Simulation summary

ZrTe3(001) in P2_1/m, No. 11 / r²SCAN+D4 / WF 4.97 eV
Ba2Th3CSb3(10-10) in P6_3/mcm, No. 193 / DFT-r2SCAN / surface energy per unit area 0.60 J/m^2
HgMoTe2 in P-6m2, No. 187 / DFT-HSE06 / computed VBM–CBM gap 1.41 eV
Ti5TaC6 in C2/m, No. 12 / DFT-r2SCAN / computed VBM–CBM gap 0.00 eV
Sc10Zr5Ru10Ag9Si in I4, No. 79 / DFT-r2SCAN / density 7.92 g/cc / E_compound − E_competing phases 50 meV atom⁻¹ / E_coh per atom 5.16 eV atom⁻¹ / DOS at E_F 0.30 per eV per atom
Na2Li7As3 in P-3m1 / DFT-HSE06 / computed VBM–CBM gap 1.74 eV
Ta19Nb4TlBi in P4mm / DFT-r2SCAN / atomic volume 19.0 A^3/atom
Ba2La2GeS3 in Pmma, No. 51 / DFT-PBEsol / magnetization M 0.00 μB per atom
MgTi2N(0001) in P-3m1, No. 164 / DFT-r2SCAN (remark: on (0001), nearest to Mg) / r2SCAN H2O(g) dissociative chemisorption barrier 0.15 eV / r2SCAN H2O* dissociation barrier 0.54 eV / H2O dissociation TS energy (r2SCAN) 0.15 eV
Zn3InAl5Se12 in C2, No. 5 / DFT-HSE06 / computed smallest direct band-gap energy E_g,dir 2.74 eV / computed band gap with SOC 2.65 eV
Ti4P2N3 in P63/mmc / DFT-r2SCAN / density 4.76 g/cc / E_compound − E_competing phases 153 meV atom⁻¹ / E_coh per atom 5.87 eV atom⁻¹ / DOS at E_F 0.61 per eV per atom
LiCu2NbS4 in P31 / DFT-r2SCAN / magnetization M 0.00 μB per atom
Zr3Se in P42/n, (211) surface / DFT-r2SCAN / surface energy per unit area 1.46 J/m^2
LuY2BiO7 in Cmcm, No. 63 / DFT-r2SCAN / atomic volume 13.7 A^3/atom
Ni7Pt4Te in Immm, (001) surface / DFT-r2SCAN / WF 3.92 eV
CaCd11Zn11BeO24 in P1, No. 1 / B3LYP / computed VBM–CBM gap 2.10 eV
La3SmSi4O5N6 in P2_13, No. 198 / DFT-r2SCAN / atomic volume 14.1 A^3/atom
As2SeS2(001) in C2/m, No. 12 / r²SCAN+rVV10 / surface energy per unit area 0.25 J/m^2
NaLiMgSiTe4 in Pc / DFT-HSE06 / computed smallest direct band-gap energy E_g,dir 2.22 eV / computed band gap with SOC 2.04 eV / density 3.72 g/cc / E_compound − E_competing phases 41 meV atom⁻¹
Sb4Te3 in R-3m / r²SCAN+D4 / density 6.37 g/cc / E_compound − E_competing phases 2 meV atom⁻¹ / DOS at E_F 0.04 per eV per atom
MnTcSi14N32 in P-1 / DFT-r2SCAN / site magnetic moment (max.) 2.60 Bohr magnetons / magnetization 0.00 T / energy of the lowest non-ferromagnetic order relative to the ferromagnetic state -17 meV per magnetic atom
CsBa3Sc12Ge4N9 in P4/nmm / DFT-r2SCAN / formation energy -1.55 eV atom⁻¹
reedmergnerite (NaSi3BO8), (1-10) slab / r²SCAN+rVV10 / E_vac − E_VBM (semilocal DFT) 7.57 eV / electron affinity (semilocal DFT) 1.57 eV
Mg8PtCd7Sn16P32 in P-4, No. 81 / HSEsol / formation energy -0.25 eV atom⁻¹